First-principles data

* BiSbSeTe2, atomically thin sheet, two layers, parallel, Te over Te: r2SCAN+rVV10 (remark: doubtful) IP 5.04 eV
* gallium telluride (GaTe), atomically thin sheet, two layers, parallel, Te over a hollow: LDA calculated E_g^dir 1.161 eV
* rhombohedral Zr3CN (R3m, rhombohedral): PET-OMat-S (machine-learned potential) elastic tensor component C44 61.34 GPa
* monoclinic HfSeTe (C2/m, monoclinic): PBE+D3(BJ) mean interatomic distance between hafnium and its 6 nearest neighbouring atoms 2.772 Å
* WN (P63/mmc): PBEsol ρ_calc 16.43 g cm⁻³, average nearest-neighbour interatomic distance 2.160 Å, lattice parameter a 2.834 Å, unit-cell edge length c 11.50 Å, mean interatomic distance between tungsten and its 6 nearest neighbouring atoms 2.178 Å [lab value: WN (hexagonal, P-6m2): density 15940 kg/m³, or 15.94 g/cm³]
* cubic ordered Si0.5Ge0.5O2 (F-43m, cubic), 1 + 1 superlattice: PBEsol conduction-band effective mass 0.48 m₀
* BiAsSe2Te, sheet, two layers, parallel, Te over Bi: LDA calculated bandgap 0.43 eV
* InGaO3 II: PBE E_form -1.70 eV/atom
* tetragonal intermetallic Ti2NiCu (P4/nmm, tetragonal): PBE atomic volume 14.0 Å^3/atom
* Bi2SeTe2, atomically thin sheet, two layers, parallel, Te over Bi: PBE+D3(BJ) lattice parameter a 4.264 Å, average nearest-neighbour interatomic distance 3.049 Å, thickness d from the bottommost to the topmost atom 17.51 Å, interlayer separation d (center to center) 10.25 Å
* orthorhombic Pd2Fe2CoPtNi2 (Pmmm, orthorhombic), 2 + 2 superlattice: PBE ρ_calc 11.10 g cm⁻³, average nearest-neighbour interatomic distance 2.596 Å, lattice parameter a 3.648 Å, lattice parameter b 3.741 Å, unit-cell edge length c 15.26 Å, mean interatomic distance between platinum and its 12 nearest neighbouring atoms 2.675 Å
* molybdenum diselenide (MoSe2), atomically thin sheet, two layers, turned 180°, Se over Se: HSE06 calculated bandgap 1.99 eV
* FeNiB2 (Pmn21): PBE ρ_calc 7.140 g cm⁻³, average nearest-neighbour interatomic distance 1.967 Å, lattice parameter a 3.073 Å, lattice parameter b 5.201 Å, unit-cell edge length c 3.963 Å, mean interatomic distance between nickel and its 7 nearest neighbouring atoms 2.167 Å
* Cd3STeSe (Pmm2), 1 + 1 superlattice: PET-OMAD-S+D3(BJ) (machine-learned potential) polycrystalline shear modulus in the Voigt-Reuss-Hill approximation 13.98 GPa, Young's modulus (Voigt–Reuss–Hill average) 38.64 GPa, Poisson's ratio (Voigt–Reuss–Hill average) 0.382, speed of sound (longitudinal, polycrystalline) 3.572 km/s, aggregate shear-wave velocity V_S 1.563 km/s, Debye characteristic temperature from elastic data 173.4 K
* orthorhombic ordered Ga0.75Al0.25Sb0.5As0.5 (Amm2, orthorhombic), 1 + 1 superlattice: PET-MAD-S 1.6 (machine-learned potential) bulk modulus B 57 GPa
* trigonal Cd2MnNiS4 (cadmium manganese nickel sulfide) (P3m1, trigonal), 1 + 1 superlattice: AM05 net spin moment 0.78 Bohr magnetons per atom